Simulation summary

Compound	Symmetry	Case	Functional	Remark	Result
α-Al2O3(0001) (hydroxylated, bridging OH: 15.3 nm⁻²)	-	band of the Al-O stretch of OH bonded to two Al and Hf (one mode per cell) at the reacting site before the step O-HfCl3* + H2O → O-HfCl2(OH)* + HCl (earlier: HfCl4 binds at O-H and loses Cl as HCl), cell area 1.4 nm²	r²SCAN+rVV10	not checked against measurements; less sure, as it couples to atoms that were held	absolute IR intensity A per cell (E-field perpendicular to the surface) 12 km/mol
clean AlN(10-10) surface with an adsorbed Fe_4 cluster	-	lowest-energy flat-lying configuration	r²SCAN+rVV10	the flat form isn't level	shortest Fe-Fe internuclear distance in the cluster 2.26 Å; shortest bond length to surface N 1.87 Å; net Bader charge of the cluster 0.61 e; net spin magnetisation of the cluster by Hirshfeld partitioning 13.0 Bohr magnetons; adhesion energy from a single-point free-cluster reference at the supported geometry (positive if bound) 8.09 eV
N2TaTi	#141	O hopping between interstitial positions, path involves N kick-out, forming O_N	RPBE on rescaled r²SCAN geometries	not checked against measurements; the real crystal is probably full of vacancies, unlike this ideal one	classical energy barrier to three-dimensional migration (no ZPE) 1.20 eV; migration energy E_m for three-dimensional diffusion including r2SCAN ZPE 1.17 eV
monoclinic zirconium oxide	#14	N-Cl pair (N_O–Cl_O), charge -1, spin 1/2, on the O site with 4 Zr at a mean 2.21 Å and the O site with 3 Zr at a mean 2.09 Å, about C1 symmetry, nucleus: N with 4 Zr at 2.13 to 2.24 Å, part of the defect, 4.81 Å from the atom with the most spin	DD-PBE0 on HSE06 geometries	-	¹⁴N isotropic hyperfine coupling constant -0.06 MHz; axial part b of the ¹⁴N hyperfine interaction (A∥ = a_iso + 2b) -0.02 MHz; ¹⁴N nuclear quadrupole coupling constant -0.74 MHz; local spin population from Voronoi analysis 0.000 electrons
amorphous indium gallium zinc oxide with an atomic ratio of In:Ga:Zn = 1:3:2	-	Ga atom (bonded to 4 O at 1.85 to 1.92 Å), non-defective cell, melt-quench realization 8	r2SCAN	such values missed their lab check; a learned potential made the glass	⁷¹Ga QCC (C_Q) -16.5 MHz; η_Q 0.87
otherwise clean GaP(110) surface	-	reaction Ga(C2H5)2* → GaC2H5* + H* + C2H4(g) (β-hydride elimination; the group's β H atom goes to a surface Ga atom that is three or more bonds from its site) at two bonded surface atoms (Ga-H and P-Ga(C2H5)2), 1.25 nm² supercell	RPBE//r²SCAN+rVV10	not checked against measurements	energy of reaction including desorption of the gaseous product 0.79 eV; ΔE_rxn to the adsorbed products, prior to product desorption 0.74 eV; energy of desorption of the volatile reaction product 0.05 eV
dimethylamine (DMA) on clean Cu(110)	-	intact molecule, surface coverage 0.93 nm^-2	vdW-DF2	the same calculation in r2SCAN+rVV10 missed its lab check	adsorption energy, negative when adsorption is favourable -0.89 eV
bare Ge(100), with buckled dimers (p(2×2))	-	C atom (bonded to H and 2 C, and to Ge of the surface) of intact adsorbed RuCp2, coverage 0.78 per nm²	r²SCAN ΔSCF on r²SCAN+rVV10 geometries	its lab check passed, but had no case like this; partly dissociated, with a bond stretched by over 18%	BE(C 1s) relative to E_vac of the surface prior to adsorption (single-line experimental calibration) 288.97 eV
amorphous In-Ga-Zn oxide (In:Ga:Zn = 2:1:2)	-	O atom (bonded to 1 Ga and 3 Zn; 3.97 Å from the defect) at an O vacancy holding one H (charge +1; as H on metal; the missing O was bonded to 1 In and 3 Zn; nearest metals Zn at 1.9 Å, Zn at 2.3 Å, Zn at 2.5 Å, In at 2.8 Å and Zn at 3.8 Å)	r2SCAN	not checked against measurements; a learned potential made the glass; without the cell's charged background, about 0.2 eV higher per unit of positive charge; with the core hole its sign may differ	O 1s BE shift (initial state only) vs. mean O BE of the defect-free film -0.15 eV; initial-state oxygen 1s core-electron binding energy minus that of the same atom without the defect -0.02 eV
Si (elemental silicon)	#227	substitutional V on the Si site at a perfect 60° dislocation, Burgers vector 1/2⟨110⟩, line along ⟨110⟩, glide plane (111), core structure: glide set, with a 5/7 ring and its core atoms paired along the line, one defect per 15.4 Å of line	r2SCAN	this method missed its lab check	segregation energy to the dislocation with E_F at VBM + 0.21 eV, sign chosen so that positive means attraction 1.41 eV; segregation energy to the dislocation with E_F at VBM + 0.34 eV, sign chosen so that positive means attraction 1.28 eV
In/1T-SnS2 monolayer (single adatom)	-	-	r²SCAN+rVV10	may depend on the cell and k-mesh	d_min(adatom–S) at the saddle point of the lowest-energy hopping path 2.83 Å; adatom height at the transition state of the easiest hop, relative to the clean surface's outermost atom 2.14 Å; Bader charge at the saddle point of the lowest-barrier hop 0.71 e; magnitude of the adatom's Hirshfeld spin moment at the transition state of the lowest-barrier hop 0.00 Bohr magnetons
bare TiN(100)	-	ordered monolayer of the sulfonic acid C18H38O3S (R-SO3H → RSO3* + ½ H2, R = octadecyl), 3.2 molecules per nm², 2 per cell	r²SCAN+rVV10 on rev-vdW-DF2 geometries	not checked against measurements	per-molecule reaction energy ΔE_r (from the uncoated surface and gaseous reactant, ΔE_r < 0 favorable) -4.41 eV; WF of the uncoated surface 2.79 eV
hydroxylated anatase-phase TiO2 (001), terminal OH site density 4.7 per nm²	-	reaction O-TiF3* + H2O → O-TiF2(OH)* + HF (co-reactant's ligand exchange; following O-H* + TiF4 → O-TiF3* + HF; the grafted Ti is bonded to one O and one OH of the surface), 1.28 nm² surface cell	r²SCAN+rVV10	-	d(H–F) at the TS (bond formed) 1.04 Å; d(Ti–O) at the TS (bond formed) 1.91 Å; d(O–H) at the TS (bond cleaved) 1.31 Å; d(Ti–F) at the TS (bond cleaved) 3.58 Å; minimum possible magnitude of the imaginary frequency at the saddle point 62 1/cm
CH3OH(ads) → CH3O(ads) + H(ads) on Al/Cu-terminated η2-CuAl(001) in the b < c < a axis setting	-	-	rev-vdW-DF2	this method missed its lab check	forward barrier E_a,fwd, referenced to the adsorbed reactant 0.43 eV; E_a,app (from the gas-phase reactant) -0.55 eV
Al(N(CH3)2)2(ads) + ZrI4(ads) → Al(N(CH3)2)2I(ads) + ZrI3(ads) on Al-terminated D0₂₃-ZrAl3(110)	-	-	RPBE//rev-vdW-DF2	-	activation barrier from reactants adsorbed at infinite separation 0.60 eV
amorphous In-Ga-Zn oxide (In:Ga:Zn = 2:1:3)	-	O atom (bonded to 1 In and 3 Zn; 2.61 Å from the defect) at interstitial H (charge -1; as H on metal; nearest metals In at 1.8 Å, Zn at 2.4 Å, Zn at 2.5 Å, In at 2.8 Å and Zn at 3.0 Å)	r2SCAN	such values missed their lab check; a learned potential made the glass; usually not the lowest form at this charge; the sign means little, as η is near 1	¹⁷O quadrupole coupling constant (C_Q) -1.65 MHz; η_Q 0.96